Calculated properties

Formula  Symmetry  System  Theory  Result
gadolinium iron silicide (GdFe2Si2)  I4/mmm  keeping the LaFe2Si2 lattice  PBEsol+SOC  N(E) within ~0.2 eV of EF 0.954 states/eV per atom; largest local magnetic moment (spin contribution) 6.771 Bohr magnetons; max. abs. orbital moment on a single atom 0.028 Bohr magnetons
Mn2FeZn  P4/mmm  -  WC  N(E) within ~0.2 eV of EF 0.753 states/eV per atom; Fermi velocity averaged over the Fermi surface 2.586 10⁵ m/s; degree of spin polarisation around EF 34.72 %; largest local magnetic moment (spin contribution) 2.235 Bohr magnetons
Ge2Mo3SiV3  P-62m  -  LDA  N(E) within ~0.2 eV of EF 0.550 states/eV per atom
intermetallic YAuGa  P6_3/mmc  -  BEEF-vdW  N(E) within ~0.2 eV of EF 0.523 states/eV per atom
Au2PdCuIn2  C2  -  LDA  N(E) within ~0.2 eV of EF 0.425 states/eV per atom
intermetallic Mg2Y3Sc  P4/mmm  under uniaxial strain of +3% in the [100] direction, other dimensions fixed  r²SCAN  N(E) within ~0.2 eV of EF 1.415 states/eV per atom; energy relative to the unstrained structure 5.135 meV atom⁻¹; uniaxial stress (tension positive) 1.841 GPa
As2CdCuP2Sr4  Pm  -  r²SCAN  N(E) within ~0.2 eV of EF 0.383 states/eV per atom
barium copper nickel germanide (Ba2CuNiGe6)  Amm2  under 4 GPa pressure  r²SCAN  N(E) within ~0.2 eV of EF 0.310 states/eV per atom
C4NbSi2Ta  P3m1  -1.6% [11-20] uniaxial strain  PBEsol  N(E) within ~0.2 eV of EF 0.386 states/eV per atom; energy relative to the unstrained structure 3.247 meV atom⁻¹; uniaxial stress (tension positive) -5.313 GPa
Ti4N  Cmmm  -  SCAN+rVV10  N(E) within ~0.2 eV of EF 0.609 states/eV per atom
ruthenium platinum oxide (RuPtO4)  Cmmm  under 2 GPa pressure  PBEsol  N(E) within ~0.2 eV of EF 0.623 states/eV per atom
intermetallic Ir3In  I4/mmm  -  r²SCAN+rVV10  N(E) within ~0.2 eV of EF 0.527 states/eV per atom; Fermi velocity averaged over the Fermi surface 2.904 10⁵ m/s